Calculated properties

| Crystal | Space group | Case | Theory | Remark | Calculated band-gap energy [eV] | measured |
|---|---|---|---|---|---|---|
| WMo5N6 | C2/m | applied [100]–[001] shear of +2.25% | DFT (PBE) | - | 0.0 | - |
| WTiS3Se | - | 2D slab | HSE03 | - | 0.0 | - |
| Pt3Ni3Ge2Si | Pm | - | DFT (PBEsol) | - | 0.0 | - |
| NaCuH2S2 | C2 | - | HSE03 | - | 3.6 | - |
| SbBP2 | P3m1 | with the lattice vectors of AlBP2 | DFT (PBEsol) | - | 0.0 | - |
| Ca2TiSnO6 | P4/mmm | - | r2SCANh | - | 3.1 | - |
| HfO2 | P42/nmc | -3.6% biaxial strain in the (100) plane | DFT-LDA | - | 4.2 | unstrained HfO2 (phase not stated): band gap = 6.0 eV |
| Fe7Ru | Im-3m | - | DFT (PBEsol) | - | 0.0 | - |
| alpha-cesium lead iodide | Pm-3m | - | GW (G0W0 from PBE) | - | 1.9 | - |
| rock-salt cesium hydride | - | - | HSE06@PBE | - | 3.1 | band gap = 4.4 eV (at zero pressure) |
| Ca3MgF8 | Cmmm | - | DFT (PBEsol) | - | 6.6 | - |
| PbCdS2 | R3m | at 4 GPa | DFT (PBE) | - | 1.0 | - |
| ordered Sn0.5Ge0.5O2 | C2/m | - | DFT (PBEsol) | - | 2.2 | - |
| Zr4Co7Ge6 | Im-3m | - | DFT (PBEsol) | - | 0.0 | - |
| TiSi2O6 | C222 | on the lattice of SnSi2O6 | DFT (PBE) | - | 3.9 | - |
| Cd2HgS2Se | P3m1 | +1.6% isotropic strain within the (0001) plane | HSE06 hybrid DFT | - | 0.9 | - |
| Co6PtNi | P-6m2 | +2% uniaxial strain parallel to [11-20] | DFT-LDA | - | 0.0 | - |
| zinc-blende aluminum arsenide | F-43m | +2.4% uniaxial strain parallel to [001] | PBE0@PBE | - | 2.7 | unstrained AlAs (zincblende, F-43m): band gap = 2.15 eV (300 K, indirect) |
| TiO2 (titanium dioxide) | P6_422 | -3% isotropic strain within the (0001) plane | HSE06 hybrid DFT | - | 5.1 | unstrained TiO2 (phase not stated): band gap = 3.0 eV (bulk) |
| SrPbTi2O6 | Pmm2 | - | PBEsol+U | - | 2.6 | Pb0.5Sr0.5TiO3 (alloy): optical gap = 3.55 eV (film) |
| HfSnO4 | Cmmm | - | HSE06@PBE | - | 3.9 | - |
| CuZnS2 | P-6m2 | - | r2SCAN+D3(BJ) | - | 0.0 | - |
| Ca2GaPb | Amm2 | - | DFT (PBEsol) | - | 0.0 | - |
| epsilon-iron monosilicide | P2_13 | +1% isotropic strain within the (111) plane | GW (G0W0 from PBE) | doubtful: the k-points may have missed a band edge, or a crossing of bands | 0.2 | unstrained FeSi (cubic, P213): band gap = 0.06 eV (approximate, below 100 K; gap closes at higher temperature) |
| Ti3HfCP3 | R3m | -3% uniaxial strain along [0001] | DFT (PBEsol) | - | 0.0 | - |
| Ru4N | Pm-3m | - | DFT (PBEsol) | - | 0.0 | - |
| ordered Ga0.5Al0.5N | P3m1 | ordered P3m1 structure with 17% unlike-atom pairs | HSE06@PBE | - | 3.7 | - |
| Hg6SeTe5 | P2/m | - | r2SCAN meta-GGA | - | 0.0 | - |
| LuAlSi2O7 | C2/c | - | HSE06 hybrid DFT | - | 6.2 | - |
| SbB3N4 | Pm | - | vdW-DF-cx | - | 0.0 | - |
| Mn2HgTe3 | I-4m2 | spins alternating (100) planes | HSEsol | - | 1.5 | - |
| ordered IrGe0.25Si0.75 | R3 | - | SCAN | - | 0.0 | - |